Calculated properties

crystal & space group & case & method & remark & result \\
\hline
CdI2-type nickel(IV) oxide & - & uniaxial strain ε = +0.8% along [1-100] & r2SCAN+rVV10 & - & strain energy per atom 0.616 meV/atom; σ (uniaxial, tension positive) 2.791 GPa \\
Zr$_4$MoN$_5$ & R-3m, #166 & - & BEEF-vdW & - & density of states within about 0.2 eV of the Fermi energy 0.481 states/eV per atom \\
antifluorite K2O & Fm-3m & - & AM05 & - & computed minimum vertical band gap 2.426 eV \\
3R-silver indium oxide & - & - & DFT (LDA) & doubtful: the gap is so narrow that the bands may be inverted & directionally averaged hole effective mass (harmonic mean) 1.151 m_0 \\